Computed values

According to DFT-HSE06, a film, in (110) orientation, of Ga2 Pd1 Ru1 (about 9 Å thick, with Sn for the outermost Ga) has a calculated band gap of 0.00 eV.

According to BEEF-vdW, niobium incorporated on the cobalt sublattice (Nb_Co) in delafossite PdCoO2 (14.3% Nb) (remark: doubtful: the average over energy may be far from the value at the Fermi level itself, and can even change the other way) has a density of states within about 0.4 eV of the Fermi energy of 0.403 states/eV per atom.

At the DFT (LDA) level, a neutral bismuth vacancy defect (Vac_Bi) in Ag2 Au2 Bi1 Sn1 (I4mm) (30-atom cell) shows a density of states within about 0.4 eV of the Fermi energy of 0.354 states/eV per atom.

At the DFT-PBEsol level, Cu1 Hf1 N1 S1 (R-3m) shows a wavenumber of the lowest-lying optical phonon at the Brillouin zone centre (negative if imaginary) of 77.69 1/cm.